First-principles data

With GW (G0W0 from PBE), we obtain for NbAu2 [P6/mmm] a density of electronic states g(E) within roughly 0.2 eV on either side of the Fermi level of 0.295 states/eV per atom and a mean Fermi speed of 6.756 10⁵ m/s.
Calculations on La2Pd2GaAs [P-6m2, hexagonal] with PBEsol yield a density of electronic states g(E) within roughly 0.2 eV on either side of the Fermi level of 0.779 states/eV per atom, a shear modulus (VRH average) of 21.92 GPa, an E_VRH of 60.86 GPa, an elastic constant C11 of 157.7 GPa, an elastic constant C12 of 100.4 GPa and an elastic constant C13 of 65.92 GPa.
With PBEsol, we obtain for Mg2PtSi [P6_3/mmc, hexagonal] a density of electronic states g(E) within roughly 0.2 eV on either side of the Fermi level of 0.258 states/eV per atom.
Calculations on Ge7Sn3 [Imm2] with LDA yield a density of electronic states g(E) within roughly 0.2 eV on either side of the Fermi level of 0.043 states/eV per atom.
With r²SCAN, we obtain for SrAgGaN [P4/nmm] a density of electronic states g(E) within roughly 0.2 eV on either side of the Fermi level of 0.250 states/eV per atom.
Calculations on RuRhGa2 [P4/mmm, tetragonal] with PBEsol yield a density of electronic states g(E) within roughly 0.2 eV on either side of the Fermi level of 0.366 states/eV per atom, a mean Fermi speed of 5.926 10⁵ m/s, a shear modulus (VRH average) of 100.8 GPa, an E_VRH of 262.5 GPa, an elastic constant C11 of 355.3 GPa and an elastic constant C12 of 149.6 GPa.
With AM05, we obtain for MoV5 [Cmmm, orthorhombic] a density of electronic states g(E) within roughly 0.2 eV on either side of the Fermi level of 1.409 states/eV per atom.
Calculations on Mg4IrPdGe2 [P-6m2] with HSE06 yield a density of electronic states g(E) within roughly 0.2 eV on either side of the Fermi level of 0.151 states/eV per atom.